Relaxed structures from a DFT study of Ru(PhEt)(chd) adsorbed on Ru(10-15) precovered with 5.9 O per nm²

They can include metastable forms and reference structures, such as a clean host or a free molecule. Learned potentials proposed many of the starting structures, and made any amorphous part.

A slab (C14H18O10Ru101), relaxed in rev-vdW-DF2 with the first 50 atoms held:
143
Lattice="14.2115 0 0 -6.4626 11.9131 0 0 0 25" pbc="T T F"
Ru 7.378 0.919 6
Ru 6.086 3.301 6
Ru 4.793 5.684 6
Ru 3.501 8.067 6
Ru 2.208 10.449 6
Ru 0.273 0.148 6.134
Ru -1.02 2.53 6.134
Ru -2.312 4.913 6.134
Ru -3.605 7.296 6.134
Ru -4.897 9.678 6.134
Ru 4.793 1.058 6.803
Ru 3.501 3.441 6.803
Ru 2.208 5.824 6.803
Ru 0.916 8.206 6.803
Ru -0.377 10.589 6.803
Ru 11.899 0.287 6.937
Ru 10.607 2.67 6.937
Ru 9.314 5.053 6.937
Ru 8.022 7.435 6.937
Ru 6.729 9.818 6.937
Ru 2.208 1.198 7.607
Ru 0.916 3.581 7.607
Ru -0.377 5.963 7.607
Ru -1.669 8.346 7.607
Ru -2.962 10.729 7.607
Ru 9.314 0.427 7.741
Ru 8.022 2.81 7.741
Ru 6.729 5.192 7.741
Ru 5.437 7.575 7.741
Ru 4.144 9.957 7.741
Ru -0.377 1.338 8.411
Ru -1.669 3.72 8.411
Ru -2.962 6.103 8.411
Ru -4.254 8.485 8.411
Ru -5.547 10.868 8.411
Ru 6.729 0.567 8.544
Ru 5.437 2.949 8.544
Ru 4.144 5.332 8.544
Ru 2.852 7.714 8.544
Ru 1.559 10.097 8.544
Ru 11.25 1.477 9.214
Ru 9.957 3.86 9.214
Ru 8.665 6.242 9.214
Ru 7.372 8.625 9.214
Ru 6.08 11.008 9.214
Ru 4.144 0.706 9.348
Ru 2.852 3.089 9.348
Ru 1.559 5.471 9.348
Ru 0.267 7.854 9.348
Ru -1.026 10.237 9.348
Ru 8.669 1.62 10.005
Ru 7.362 3.981 10.002
Ru 6.086 6.378 10.025
Ru 4.795 8.772 10.013
Ru 3.505 11.141 10.019
Ru 1.58 0.846 10.134
Ru 0.272 3.247 10.13
Ru -1.016 5.613 10.134
Ru -2.333 7.989 10.095
Ru -3.59 10.393 10.125
Ru 6.054 1.771 10.801
Ru 4.819 4.134 10.767
Ru 3.48 6.494 10.788
Ru 2.177 8.898 10.805
Ru 0.891 11.279 10.775
Ru 13.13 0.952 10.924
Ru 11.865 3.364 10.932
Ru 10.584 5.732 10.946
Ru 7.981 10.492 10.934
Ru 9.279 8.12 10.957
Ru 0.916 6.63 11.614
Ru 3.465 1.891 11.696
Ru 9.313 3.472 11.705
Ru 2.16 4.263 11.669
Ru 7.993 5.886 11.717
Ru -0.353 9.043 11.658
Ru -1.721 11.471 11.661
Ru 10.576 1.146 11.835
Ru 6.734 8.233 11.799
Ru 5.454 10.66 11.842
Ru -1.723 6.771 12.342
Ru -3.01 9.183 12.343
Ru 0.888 2.035 12.373
Ru -0.399 4.506 12.37
Ru -4.22 11.511 12.369
Ru 8.049 1.194 12.462
Ru 5.38 6.101 12.502
Ru 6.731 3.647 12.621
Ru 4.209 8.464 12.578
Ru 2.928 10.821 12.584
Ru 8.725 9.332 13.149
Ru 12.578 2.2 13.164
Ru 11.162 4.552 13.166
Ru 9.883 6.977 13.211
Ru 7.412 11.761 13.17
O 2.481 2.933 13.28
Ru 4.235 3.95 13.345
Ru 2.888 6.172 13.327
O -1.437 8.468 13.307
Ru 0.29 10.977 13.283
Ru 5.545 1.329 13.378
Ru 1.641 8.542 13.365
O 9.63 0.692 13.599
O 5.835 7.706 13.581
O 4.532 10.163 13.586
Ru 8.74 4.715 13.884
O -1.361 4.016 14.05
O -0.028 1.56 14.13
O -5.127 11.045 14.096
O 2.025 7.107 14.65
O 0.677 9.727 14.576
C 6.728 3.443 14.796
C 6.818 1.994 15.113
H 7.272 7.113 15.112
C 5.455 4.113 15.155
C -3.671 7.292 15.246
H -2.735 7.856 15.243
C 9.271 7.963 15.223
H 7.824 1.584 15.254
C 4.433 1.842 15.344
H 7.615 3.973 15.277
H -1.943 10.609 15.275
C 4.314 3.295 15.398
C 10.578 5.87 15.419
H -4.855 9.052 15.369
H 3.525 1.261 15.517
H 5.491 5.137 15.532
H -2.65 5.395 15.504
C 5.704 1.238 15.588
H 3.421 3.716 15.869
C 9.404 5.169 15.879
C 8.047 7.323 15.867
H 0.352 11.413 16.183
H 9.624 4.198 16.35
C -1.753 10.895 16.322
C -0.605 11.902 16.42
C 8.411 6.046 16.638
H 7.592 8.056 16.555
H -2.688 11.294 16.741
H 7.498 5.489 16.899
H -1.495 9.981 16.875
H 5.943 0.335 17.468
H 8.889 6.327 17.597

A slab (C14H18O10Ru101), relaxed in rev-vdW-DF2 with the first 50 atoms held:
143
Lattice="14.2115 0 0 -6.4626 11.9131 0 0 0 25" pbc="T T F"
Ru 7.378 0.919 6
Ru 6.086 3.301 6
Ru 4.793 5.684 6
Ru 3.501 8.067 6
Ru 2.208 10.449 6
Ru 0.273 0.148 6.134
Ru -1.02 2.53 6.134
Ru -2.312 4.913 6.134
Ru -3.605 7.296 6.134
Ru -4.897 9.678 6.134
Ru 4.793 1.058 6.803
Ru 3.501 3.441 6.803
Ru 2.208 5.824 6.803
Ru 0.916 8.206 6.803
Ru -0.377 10.589 6.803
Ru 11.899 0.287 6.937
Ru 10.607 2.67 6.937
Ru 9.314 5.053 6.937
Ru 8.022 7.435 6.937
Ru 6.729 9.818 6.937
Ru 2.208 1.198 7.607
Ru 0.916 3.581 7.607
Ru -0.377 5.963 7.607
Ru -1.669 8.346 7.607
Ru -2.962 10.729 7.607
Ru 9.314 0.427 7.741
Ru 8.022 2.81 7.741
Ru 6.729 5.192 7.741
Ru 5.437 7.575 7.741
Ru 4.144 9.957 7.741
Ru -0.377 1.338 8.411
Ru -1.669 3.72 8.411
Ru -2.962 6.103 8.411
Ru -4.254 8.485 8.411
Ru -5.547 10.868 8.411
Ru 6.729 0.567 8.544
Ru 5.437 2.949 8.544
Ru 4.144 5.332 8.544
Ru 2.852 7.714 8.544
Ru 1.559 10.097 8.544
Ru 11.25 1.477 9.214
Ru 9.957 3.86 9.214
Ru 8.665 6.242 9.214
Ru 7.372 8.625 9.214
Ru 6.08 11.008 9.214
Ru 4.144 0.706 9.348
Ru 2.852 3.089 9.348
Ru 1.559 5.471 9.348
Ru 0.267 7.854 9.348
Ru -1.026 10.237 9.348
Ru 8.684 1.629 10.019
Ru 7.362 3.988 10.007
Ru 6.089 6.383 10.01
Ru 4.792 8.77 10.007
Ru 3.506 11.15 10.005
Ru 1.544 0.865 10.113
Ru 0.275 3.213 10.145
Ru -1.037 5.615 10.125
Ru -2.321 7.967 10.114
Ru -3.581 10.387 10.14
Ru 6.063 1.769 10.796
Ru 4.782 4.124 10.826
Ru 3.487 6.508 10.781
Ru 2.194 8.883 10.782
Ru 0.88 11.264 10.779
Ru 13.174 0.949 10.931
Ru 11.877 3.367 10.937
Ru 10.584 5.751 10.935
Ru 7.98 10.521 10.947
Ru 9.297 8.126 10.969
Ru 2.157 4.287 11.597
Ru 0.913 6.643 11.649
Ru -0.374 9.046 11.626
Ru 3.53 1.912 11.676
Ru 9.313 3.492 11.727
Ru 7.965 5.912 11.726
Ru 6.707 8.229 11.724
Ru -1.652 11.451 11.651
Ru 10.591 1.157 11.821
Ru 5.444 10.633 11.799
Ru -0.361 4.462 12.297
Ru 0.843 2.064 12.442
Ru -1.726 6.654 12.401
Ru -3.058 9.241 12.411
Ru -4.235 11.465 12.413
Ru 8.067 1.156 12.454
Ru 5.44 6.044 12.454
Ru 4.099 8.436 12.511
Ru 6.694 3.649 12.623
Ru 2.934 10.841 12.576
Ru 8.731 9.374 13.141
Ru 12.546 2.304 13.191
Ru 11.275 4.472 13.187
Ru 9.898 6.921 13.22
O 2.497 1.354 13.288
Ru 2.852 6.322 13.261
O -1.427 8.397 13.253
Ru 1.637 8.503 13.286
Ru 0.314 10.958 13.288
Ru 7.341 11.596 13.34
Ru 5.596 1.317 13.37
Ru 4.152 3.868 13.408
O 9.669 0.686 13.594
O 4.537 10.082 13.552
Ru 8.683 4.716 13.867
O -3.811 10.29 14.007
O -0.111 1.396 14.125
O 7.266 10.055 14.329
O 0.756 9.6 14.532
O 11.79 3.284 14.641
O 3.068 5.096 14.579
C 6.759 3.391 14.791
H 7.266 6.946 15.018
H 8.007 1.609 15.143
C 6.969 1.948 15.06
C 5.453 3.926 15.215
H 7.605 3.993 15.273
C -3.754 7.335 15.277
H -2.845 7.943 15.291
C 9.174 7.958 15.291
C 4.611 1.592 15.382
C 10.552 5.914 15.393
C 4.389 3.018 15.452
H -2.663 5.473 15.477
H 9.201 9.03 15.492
H -1.69 10.46 15.485
H 3.764 0.932 15.581
C 5.941 1.101 15.567
H 5.395 4.948 15.593
C 9.404 5.151 15.84
C 7.958 7.226 15.835
H 3.476 3.376 15.933
H 0.726 11.338 16.081
H 9.673 4.177 16.277
C -0.22 11.797 16.406
H 7.39 7.918 16.477
C -1.334 10.754 16.484
C 8.381 5.976 16.617
H 7.499 5.376 16.892
H -0.964 9.849 16.985
H -2.2 11.128 17.05
H 6.44 0.279 17.422
H 8.852 6.29 17.569

A slab (C14H18O10Ru101), relaxed in rev-vdW-DF2 with the first 50 atoms held:
143
Lattice="14.2115 0 0 -6.4626 11.9131 0 0 0 25" pbc="T T F"
Ru 7.378 0.919 6
Ru 6.086 3.301 6
Ru 4.793 5.684 6
Ru 3.501 8.067 6
Ru 2.208 10.449 6
Ru 0.273 0.148 6.134
Ru -1.02 2.53 6.134
Ru -2.312 4.913 6.134
Ru -3.605 7.296 6.134
Ru -4.897 9.678 6.134
Ru 4.793 1.058 6.803
Ru 3.501 3.441 6.803
Ru 2.208 5.824 6.803
Ru 0.916 8.206 6.803
Ru -0.377 10.589 6.803
Ru 11.899 0.287 6.937
Ru 10.607 2.67 6.937
Ru 9.314 5.053 6.937
Ru 8.022 7.435 6.937
Ru 6.729 9.818 6.937
Ru 2.208 1.198 7.607
Ru 0.916 3.581 7.607
Ru -0.377 5.963 7.607
Ru -1.669 8.346 7.607
Ru -2.962 10.729 7.607
Ru 9.314 0.427 7.741
Ru 8.022 2.81 7.741
Ru 6.729 5.192 7.741
Ru 5.437 7.575 7.741
Ru 4.144 9.957 7.741
Ru -0.377 1.338 8.411
Ru -1.669 3.72 8.411
Ru -2.962 6.103 8.411
Ru -4.254 8.485 8.411
Ru -5.547 10.868 8.411
Ru 6.729 0.567 8.544
Ru 5.437 2.949 8.544
Ru 4.144 5.332 8.544
Ru 2.852 7.714 8.544
Ru 1.559 10.097 8.544
Ru 11.25 1.477 9.214
Ru 9.957 3.86 9.214
Ru 8.665 6.242 9.214
Ru 7.372 8.625 9.214
Ru 6.08 11.008 9.214
Ru 4.144 0.706 9.348
Ru 2.852 3.089 9.348
Ru 1.559 5.471 9.348
Ru 0.267 7.854 9.348
Ru -1.026 10.237 9.348
Ru 8.678 1.619 10.015
Ru 7.362 3.99 10
Ru 6.09 6.382 10.025
Ru 4.797 8.78 10.03
Ru 3.5 11.15 10.003
Ru 1.541 0.85 10.111
Ru -1.012 5.6 10.149
Ru -2.341 7.99 10.103
Ru -3.596 10.365 10.128
Ru 0.284 3.235 10.168
Ru 6.08 1.767 10.781
Ru 4.792 4.121 10.786
Ru 3.484 6.508 10.777
Ru 2.161 8.893 10.815
Ru 0.882 11.287 10.8
Ru 13.157 0.982 10.927
Ru 11.872 3.377 10.945
Ru 10.591 5.729 10.944
Ru 9.288 8.117 10.956
Ru 7.986 10.5 10.955
Ru 0.92 6.639 11.601
Ru -1.661 11.423 11.636
Ru 3.502 1.907 11.662
Ru 9.303 3.474 11.704
Ru 2.168 4.275 11.667
Ru 7.992 5.898 11.727
Ru -0.368 9.057 11.659
Ru 10.521 1.099 11.764
Ru 6.711 8.226 11.803
Ru 5.411 10.678 11.815
Ru -4.249 11.479 12.335
Ru 0.901 2.014 12.42
Ru -0.334 4.478 12.365
Ru -1.721 6.764 12.352
Ru -3.093 9.239 12.399
Ru 7.955 1.265 12.486
Ru 5.359 6.11 12.477
Ru 2.879 10.707 12.462
Ru 6.721 3.639 12.608
Ru 4.199 8.47 12.621
Ru 11.175 4.586 13.171
Ru 9.912 6.947 13.193
Ru 8.683 9.42 13.206
Ru 7.413 11.636 13.241
O 2.556 1.23 13.323
Ru 5.515 1.364 13.317
Ru 12.485 2.162 13.26
Ru 4.154 3.912 13.333
Ru 2.835 6.142 13.307
O -1.473 8.482 13.28
Ru 0.344 11.033 13.309
Ru 1.612 8.531 13.383
O 5.83 7.711 13.6
O 4.477 10.237 13.585
O 10.849 1.355 13.679
Ru 8.74 4.681 13.893
O -1.316 3.997 14.018
O -0.088 1.519 14.132
O 1.982 7.069 14.642
O 0.735 9.803 14.61
O 7.867 10.387 14.63
C 6.573 3.648 14.782
H -2.684 11.088 14.943
C 5.468 4.587 15.069
H 7.413 7.232 15.147
C 6.347 2.237 15.177
H 5.716 5.646 15.179
C -3.546 7.092 15.235
H -2.56 7.564 15.216
C 3.934 2.732 15.335
H 7.545 4.007 15.259
C 9.483 7.888 15.278
C 10.585 5.666 15.428
H -4.541 8.958 15.421
C 5.032 1.768 15.452
H 2.92 2.369 15.51
C 4.199 4.126 15.502
H -2.685 5.119 15.548
H 7.204 1.671 15.552
H 2.69 0.159 15.945
H 3.456 4.805 15.927
C 9.365 5.08 15.915
C 8.203 7.355 15.905
C -2.814 11.534 15.942
C 4.834 0.519 16.294
H -0.698 11.842 16.264
H 9.5 4.095 16.387
H 7.816 8.122 16.597
C 8.44 6.038 16.659
H -2.885 10.714 16.674
H 7.478 5.559 16.901
H 4.72 0.868 17.34
H 8.924 6.261 17.629

A slab (C14H18O10Ru101), relaxed in rev-vdW-DF2 with the first 50 atoms held:
143
Lattice="14.2115 0 0 -6.4626 11.9131 0 0 0 25" pbc="T T F"
Ru 7.378 0.919 6
Ru 6.086 3.301 6
Ru 4.793 5.684 6
Ru 3.501 8.067 6
Ru 2.208 10.449 6
Ru 0.273 0.148 6.134
Ru -1.02 2.53 6.134
Ru -2.312 4.913 6.134
Ru -3.605 7.296 6.134
Ru -4.897 9.678 6.134
Ru 4.793 1.058 6.803
Ru 3.501 3.441 6.803
Ru 2.208 5.824 6.803
Ru 0.916 8.206 6.803
Ru -0.377 10.589 6.803
Ru 11.899 0.287 6.937
Ru 10.607 2.67 6.937
Ru 9.314 5.053 6.937
Ru 8.022 7.435 6.937
Ru 6.729 9.818 6.937
Ru 2.208 1.198 7.607
Ru 0.916 3.581 7.607
Ru -0.377 5.963 7.607
Ru -1.669 8.346 7.607
Ru -2.962 10.729 7.607
Ru 9.314 0.427 7.741
Ru 8.022 2.81 7.741
Ru 6.729 5.192 7.741
Ru 5.437 7.575 7.741
Ru 4.144 9.957 7.741
Ru -0.377 1.338 8.411
Ru -1.669 3.72 8.411
Ru -2.962 6.103 8.411
Ru -4.254 8.485 8.411
Ru -5.547 10.868 8.411
Ru 6.729 0.567 8.544
Ru 5.437 2.949 8.544
Ru 4.144 5.332 8.544
Ru 2.852 7.714 8.544
Ru 1.559 10.097 8.544
Ru 11.25 1.477 9.214
Ru 9.957 3.86 9.214
Ru 8.665 6.242 9.214
Ru 7.372 8.625 9.214
Ru 6.08 11.008 9.214
Ru 4.144 0.706 9.348
Ru 2.852 3.089 9.348
Ru 1.559 5.471 9.348
Ru 0.267 7.854 9.348
Ru -1.026 10.237 9.348
Ru 8.673 1.629 10.02
Ru 7.364 3.996 9.996
Ru 6.095 6.383 10.022
Ru 4.796 8.782 10.027
Ru 3.502 11.148 10.008
Ru 1.538 0.842 10.109
Ru 0.275 3.211 10.12
Ru -1.011 5.618 10.135
Ru -2.34 8 10.111
Ru -3.605 10.381 10.146
Ru 6.079 1.769 10.78
Ru 4.786 4.119 10.783
Ru 3.481 6.504 10.775
Ru 2.16 8.902 10.819
Ru 0.875 11.287 10.805
Ru 13.167 0.978 10.933
Ru 11.871 3.371 10.923
Ru 10.588 5.749 10.941
Ru 7.992 10.485 10.931
Ru 9.296 8.11 10.966
Ru 0.943 6.66 11.591
Ru -1.664 11.427 11.636
Ru 10.604 1.149 11.699
Ru 3.503 1.909 11.661
Ru 9.315 3.466 11.738
Ru 2.156 4.288 11.654
Ru 7.993 5.896 11.731
Ru -0.36 9.052 11.659
Ru 6.711 8.228 11.803
Ru 5.404 10.691 11.83
Ru 0.788 2.047 12.389
Ru -0.41 4.419 12.381
Ru -1.7 6.662 12.414
Ru -3.079 9.23 12.39
Ru -4.305 11.487 12.362
Ru 8.001 1.247 12.482
Ru 5.357 6.111 12.471
Ru 2.889 10.764 12.466
Ru 6.718 3.637 12.605
Ru 4.194 8.48 12.607
Ru 11.308 4.546 13.192
Ru 9.898 6.936 13.226
Ru 8.675 9.427 13.191
O 2.393 1.303 13.28
Ru 5.535 1.364 13.309
Ru 12.533 2.113 13.28
Ru 4.141 3.912 13.324
Ru 2.84 6.145 13.3
O -1.467 8.482 13.258
Ru 0.356 11.044 13.313
Ru 7.318 11.734 13.266
Ru 1.622 8.551 13.384
O 5.82 7.71 13.592
O 4.462 10.239 13.588
Ru 8.707 4.696 13.885
O -1.153 5.411 13.947
O 11.49 3.115 14.519
O 12.893 0.809 14.632
O 1.952 7.055 14.617
O 0.749 9.81 14.614
O 7.742 10.277 14.552
C 6.562 3.635 14.78
H -2.743 11.11 14.908
C 5.457 4.577 15.065
H 7.341 7.273 15.105
C 6.332 2.225 15.179
H 5.705 5.635 15.175
C 3.918 2.724 15.319
H 7.536 3.994 15.256
C -3.615 7.195 15.265
H -2.637 7.683 15.251
C 9.393 7.961 15.271
C 5.012 1.76 15.441
H -4.657 9.037 15.405
H 2.903 2.365 15.493
C 4.186 4.118 15.492
C 10.534 5.778 15.466
H 7.184 1.66 15.565
H -2.735 5.239 15.569
H 2.65 0.177 15.937
H 3.444 4.796 15.918
C 9.321 5.155 15.906
C 8.115 7.405 15.879
C -2.86 11.541 15.916
H -0.739 11.817 16.236
C 4.802 0.507 16.272
H 9.477 4.168 16.368
C 8.357 6.088 16.632
H 7.701 8.165 16.562
H -2.936 10.711 16.634
H 7.398 5.594 16.85
H 4.694 0.847 17.321
H 8.815 6.312 17.615

A slab (C14H18O10Ru101), relaxed in rev-vdW-DF2 with the first 50 atoms held:
143
Lattice="14.2115 0 0 -6.4626 11.9131 0 0 0 25" pbc="T T F"
Ru 7.378 0.919 6
Ru 6.086 3.301 6
Ru 4.793 5.684 6
Ru 3.501 8.067 6
Ru 2.208 10.449 6
Ru 0.273 0.148 6.134
Ru -1.02 2.53 6.134
Ru -2.312 4.913 6.134
Ru -3.605 7.296 6.134
Ru -4.897 9.678 6.134
Ru 4.793 1.058 6.803
Ru 3.501 3.441 6.803
Ru 2.208 5.824 6.803
Ru 0.916 8.206 6.803
Ru -0.377 10.589 6.803
Ru 11.899 0.287 6.937
Ru 10.607 2.67 6.937
Ru 9.314 5.053 6.937
Ru 8.022 7.435 6.937
Ru 6.729 9.818 6.937
Ru 2.208 1.198 7.607
Ru 0.916 3.581 7.607
Ru -0.377 5.963 7.607
Ru -1.669 8.346 7.607
Ru -2.962 10.729 7.607
Ru 9.314 0.427 7.741
Ru 8.022 2.81 7.741
Ru 6.729 5.192 7.741
Ru 5.437 7.575 7.741
Ru 4.144 9.957 7.741
Ru -0.377 1.338 8.411
Ru -1.669 3.72 8.411
Ru -2.962 6.103 8.411
Ru -4.254 8.485 8.411
Ru -5.547 10.868 8.411
Ru 6.729 0.567 8.544
Ru 5.437 2.949 8.544
Ru 4.144 5.332 8.544
Ru 2.852 7.714 8.544
Ru 1.559 10.097 8.544
Ru 11.25 1.477 9.214
Ru 9.957 3.86 9.214
Ru 8.665 6.242 9.214
Ru 7.372 8.625 9.214
Ru 6.08 11.008 9.214
Ru 4.144 0.706 9.348
Ru 2.852 3.089 9.348
Ru 1.559 5.471 9.348
Ru 0.267 7.854 9.348
Ru -1.026 10.237 9.348
Ru 8.679 1.609 10.017
Ru 7.358 3.982 10
Ru 6.093 6.372 10.013
Ru 4.796 8.778 10.019
Ru 3.519 11.15 10.027
Ru -1.046 5.591 10.118
Ru -2.34 7.979 10.097
Ru -3.612 10.391 10.133
Ru 1.573 0.846 10.159
Ru 0.267 3.231 10.173
Ru 6.086 1.765 10.788
Ru 4.787 4.115 10.816
Ru 3.465 6.531 10.8
Ru 2.187 8.883 10.777
Ru 0.895 11.285 10.782
Ru 13.184 0.971 10.952
Ru 11.862 3.364 10.963
Ru 10.589 5.742 10.954
Ru 9.267 8.116 10.952
Ru 7.999 10.504 10.951
Ru 3.466 1.892 11.647
Ru 2.185 4.258 11.594
Ru 0.913 6.649 11.64
Ru -0.389 9.064 11.642
Ru -1.723 11.443 11.633
Ru 9.279 3.463 11.707
Ru 7.979 5.868 11.728
Ru 10.513 1.076 11.776
Ru 6.705 8.199 11.795
Ru 5.373 10.631 11.771
Ru -2.986 9.156 12.318
Ru 1.003 2.109 12.363
Ru -0.387 4.43 12.406
Ru -1.744 6.825 12.411
Ru -4.186 11.574 12.377
Ru 7.967 1.259 12.479
Ru 5.412 6.067 12.467
Ru 4.181 8.315 12.535
Ru 2.754 10.727 12.488
Ru 6.673 3.627 12.633
Ru 12.47 2.158 13.241
Ru 11.12 4.563 13.181
Ru 9.878 6.978 13.2
Ru 8.771 9.34 13.158
Ru 0.356 10.93 13.24
Ru 5.455 1.28 13.341
O -0.07 6.178 13.341
Ru 2.827 6.272 13.286
Ru 1.718 8.573 13.277
Ru 7.355 11.693 13.287
Ru 4.1 3.758 13.418
O -1.391 8.593 13.371
O 5.8 7.76 13.59
O 10.81 1.411 13.696
O 5.815 10.716 13.66
Ru 8.708 4.719 13.907
O 0.01 1.587 14.004
O -1.445 3.942 14.098
O -5.102 11.103 14.083
O 1.916 10.265 14.352
O 2.99 4.987 14.549
C 6.749 3.339 14.785
H 7.979 1.52 15.006
C 6.937 1.879 14.951
H 7.241 7.207 15.075
H -1.376 10.218 15.119
C 5.445 3.874 15.21
C -3.703 7.246 15.245
C 9.271 7.978 15.213
H 7.6 3.905 15.287
H -2.742 7.767 15.255
C 4.588 1.548 15.395
H -4.8 9.062 15.363
C 5.916 1.018 15.478
C 4.38 2.977 15.478
C 10.479 5.826 15.456
H 3.743 0.901 15.643
H 5.389 4.906 15.56
H -2.772 5.308 15.553
C 8.01 7.396 15.841
C 9.282 5.189 15.932
H 3.484 3.343 15.985
H 0.781 11.326 16.005
C -1.24 10.546 16.165
C -0.226 11.686 16.27
H 9.458 4.223 16.429
H 7.571 8.157 16.509
H -2.23 10.833 16.549
C 8.297 6.115 16.637
H -0.892 9.677 16.741
H 7.353 5.595 16.866
H 6.3 0.102 17.326
H 8.747 6.385 17.613

A slab (C14H18O10Ru101), relaxed in rev-vdW-DF2 with the first 50 atoms held:
143
Lattice="14.2115 0 0 -6.4626 11.9131 0 0 0 25" pbc="T T F"
Ru 7.378 0.919 6
Ru 6.086 3.301 6
Ru 4.793 5.684 6
Ru 3.501 8.067 6
Ru 2.208 10.449 6
Ru 0.273 0.148 6.134
Ru -1.02 2.53 6.134
Ru -2.312 4.913 6.134
Ru -3.605 7.296 6.134
Ru -4.897 9.678 6.134
Ru 4.793 1.058 6.803
Ru 3.501 3.441 6.803
Ru 2.208 5.824 6.803
Ru 0.916 8.206 6.803
Ru -0.377 10.589 6.803
Ru 11.899 0.287 6.937
Ru 10.607 2.67 6.937
Ru 9.314 5.053 6.937
Ru 8.022 7.435 6.937
Ru 6.729 9.818 6.937
Ru 2.208 1.198 7.607
Ru 0.916 3.581 7.607
Ru -0.377 5.963 7.607
Ru -1.669 8.346 7.607
Ru -2.962 10.729 7.607
Ru 9.314 0.427 7.741
Ru 8.022 2.81 7.741
Ru 6.729 5.192 7.741
Ru 5.437 7.575 7.741
Ru 4.144 9.957 7.741
Ru -0.377 1.338 8.411
Ru -1.669 3.72 8.411
Ru -2.962 6.103 8.411
Ru -4.254 8.485 8.411
Ru -5.547 10.868 8.411
Ru 6.729 0.567 8.544
Ru 5.437 2.949 8.544
Ru 4.144 5.332 8.544
Ru 2.852 7.714 8.544
Ru 1.559 10.097 8.544
Ru 11.25 1.477 9.214
Ru 9.957 3.86 9.214
Ru 8.665 6.242 9.214
Ru 7.372 8.625 9.214
Ru 6.08 11.008 9.214
Ru 4.144 0.706 9.348
Ru 2.852 3.089 9.348
Ru 1.559 5.471 9.348
Ru 0.267 7.854 9.348
Ru -1.026 10.237 9.348
Ru 8.677 1.621 10.003
Ru 7.368 3.995 10.002
Ru 6.084 6.379 10.033
Ru 4.782 8.769 10.029
Ru 3.49 11.153 9.986
Ru 1.557 0.85 10.107
Ru -2.331 7.982 10.098
Ru -3.601 10.377 10.128
Ru 0.277 3.242 10.162
Ru -1.014 5.611 10.157
Ru 6.081 1.774 10.772
Ru 4.8 4.142 10.807
Ru 3.489 6.495 10.787
Ru 2.185 8.902 10.825
Ru 0.878 11.293 10.788
Ru 13.158 0.961 10.93
Ru 11.87 3.383 10.927
Ru 10.585 5.733 10.946
Ru 9.296 8.143 10.974
Ru 7.973 10.504 10.962
Ru 3.52 1.891 11.643
Ru 0.919 6.665 11.593
Ru -1.668 11.432 11.633
Ru 10.591 1.146 11.732
Ru 9.315 3.451 11.714
Ru 2.188 4.286 11.708
Ru 7.959 5.912 11.73
Ru 6.74 8.258 11.676
Ru -0.362 9.061 11.662
Ru 5.354 10.646 11.808
Ru 0.875 1.977 12.394
Ru -0.32 4.507 12.431
Ru -1.725 6.767 12.363
Ru -3.019 9.21 12.361
Ru -4.262 11.435 12.361
Ru 8.001 1.239 12.463
Ru 5.437 6.052 12.515
Ru 2.875 10.787 12.474
Ru 6.715 3.662 12.627
Ru 4.135 8.534 12.555
Ru 12.509 2.189 13.135
Ru 11.178 4.542 13.157
Ru 9.908 6.954 13.197
Ru 8.709 9.349 13.171
O 2.518 1.236 13.264
Ru 5.547 1.364 13.306
O -1.429 8.469 13.311
Ru 0.34 11.046 13.297
Ru 7.316 11.572 13.317
Ru 4.206 3.828 13.364
Ru 2.815 6.142 13.406
Ru 1.586 8.557 13.382
O 1.461 4.657 13.54
O 4.454 10.244 13.6
Ru 8.746 4.706 13.882
O 4.512 7.119 13.921
O -0.138 1.391 14.079
O -1.393 3.955 14.074
O 7.217 9.969 14.265
O 0.717 9.846 14.622
O 1.847 7.211 14.68
C 6.639 3.553 14.813
H -2.62 11.003 14.916
H 7.306 7.169 15.037
C 5.521 4.467 15.119
C 6.428 2.132 15.179
H 5.741 5.529 15.24
C -3.644 7.29 15.222
H -2.696 7.834 15.227
C 9.313 7.99 15.175
H 7.615 3.914 15.273
H -4.776 9.082 15.321
C 4.013 2.588 15.35
C 10.572 5.87 15.418
C 5.122 1.641 15.465
H 7.296 1.563 15.523
H 3.001 2.214 15.511
C 4.258 3.983 15.533
H -2.668 5.373 15.512
C 8.064 7.385 15.808
C 9.384 5.2 15.883
C -2.719 11.408 15.936
H 2.789 0.04 15.989
H 3.499 4.647 15.952
H -0.596 11.696 16.222
C 4.941 0.378 16.285
H 9.583 4.24 16.384
H 7.603 8.137 16.47
C 8.393 6.112 16.603
H -2.772 10.561 16.637
H 7.467 5.577 16.861
H 4.85 0.702 17.341
H 8.86 6.402 17.564
